Crystal, Symmetry, Theory, V/N [A^3/atom]
hexagonal Zr₂Mn₃Al, P6₃/mmc, r²SCAN, 17
tetragonal BaCuGa₆, P4/mmm, r²SCAN, 20